amorphous SiBCN with 8% H (modelled as Si28B24N54C8H10), one NO molecule, at one cell's bottleneck, in a ring of 5 Si, 2 B and 7 N atoms, centred 1.27 Å from the nearest atom of the undisturbed glass, closest contact N to H 2.08 Å, at the transition state by r²SCAN+rVV10 (remark: the glass is a bond-switching model; the search can miss sites where the gas takes an electron or reacts; for the intact gas, which may also react with the glass) → Bader charge q_mol of the molecule -0.25 e, fraction of the gas-phase spin moment remaining localized on the molecule 0.97, internuclear distance of the molecule's bond 1.189 angstrom, maximum atomic displacement of the glass 0.88 angstrom, host strain energy 0.45 eV
NiSi [Pnma], Al-Al pair (Al on Si's site), MnP type structure, 96-site supercell, 3.85 Å apart, on lattice sites 3.80 Å apart, sharing 2 host neighbours by RPBE on rescaled r²SCAN geometries (remark: not checked against measurements) → binding energy of the complex (positive if association is favoured) -0.036 eV